We ran DFT (PBEsol) on NiPt₂Co in Pmmm, no. 47 ((001) biaxial strain, ε = -3%) and found that its volume is 12 Å³ per atom.

When MoWS₂Se₂ in Pm, no. 6 ((001) biaxial strain, ε = -1.5%) is calculated with PBE+D3(BJ), the hole mass (harmonic mean over directions) is 0.849 m_e, the energy relative to the unstrained cell is 7.072 meV/atom and the mean in-plane stress, positive in tension is -4.062 GPa.

When La2CoIn8 in P4/mmm is calculated with DFT (r2SCAN), the energy of formation is -0.4 eV per atom.

We ran SCAN on Sn₂NiAu in P6̄m2, no. 187 ((0001) biaxial strain, ε = -3.6%) and found that its density of states within about 0.2 eV of the Fermi level is 0.322 states/eV per atom, its energy relative to the unstrained cell is 32.08 meV/atom and its mean in-plane stress, positive in tension is -7.094 GPa.

We ran DFT (PBE) on Cd₂SeTe in R3m, no. 160 and found that its shear modulus (Hill average) is 13.73 GPa, its Young's modulus (Hill average) is 36.82 GPa, its elastic constant C11 is 60.47 GPa, its elastic constant C12 is 29.00 GPa, its elastic constant C13 is 25.88 GPa and its elastic constant C33 is 64.71 GPa.

When AsFeO₂S in Pmm2, no. 25 is calculated with optB88-vdW, the net moment is 0.6 μB per atom.

We ran PET-MAD-S 1.6+D3(BJ) (machine-learned potential) on Cd6S5Se in P3m1 and found that its volume is 25 Å³ per atom.

When Au₂Ni₂Mn₂Ge₇ in C2/m, no. 12 is calculated with DFT (PBE), the volume is 17 Å³ per atom.

We ran DFT (r2SCAN) on CoFe in Pm3̄m, no. 221 (in the TiCo lattice) and found that its Poisson's ratio (Hill average) is 0.160, its longitudinal speed of sound in a polycrystal is 5.170 km/s, its transverse speed of sound in a polycrystal is 3.289 km/s and its elastic Debye temperature is 454.1 K.

We ran DFT (PBEsol) on Al₆Co₂Pt in Immm, no. 71 and found that its density is 5.624 g/cm³, its mean distance to the nearest neighbour is 2.443 Å, its lattice constant a is 4.031 Å, its lattice constant b is 5.754 Å, its lattice constant c is 12.09 Å and its mean distance from the Al site to its first shell of neighbours is 2.694 Å.

We ran RPBE on MoTi₃ZrN₅ in R3m, no. 160 ((0001) biaxial strain, ε = -0.8%) and found that its density of states within about 0.2 eV of the Fermi level is 0.370 states/eV per atom.

We ran rev-vdW-DF2 on Ge₃SO₆ in Cmcm, no. 63 (under 4 GPa pressure) and found that its lattice constant a is 9.753 Å, its lattice constant b is 10.25 Å, its lattice constant c is 5.448 Å, its density is 4.217 g/cm³, its mean distance to the nearest neighbour is 1.754 Å and its shortest distance from Ge to its first shell of neighbours is 1.980 Å.

We ran GFN1-xTB (tight binding) on Ag₅Cl₄Br in C2/m, no. 12 (remark: doubtful) and found that its hole mass (harmonic mean over directions) is 0.874 m_e.

We ran DFT (r2SCAN) on TaSi₅C₆ in P3m1, no. 156 ((112̄0) biaxial strain, ε = -0.8%) and found that its volume is 11 Å³ per atom.

When a 2D form of GaS (in-plane uniaxial ε = -0.5%, ⊥ shortest lattice translation) is calculated with DFT (r2SCAN), the ionization potential is 6.5 eV.

When Al₂PAs in Pmn2₁, no. 31 (in the Ga₂PAs lattice) is calculated with SCAN, the computed band gap is 2.0 eV.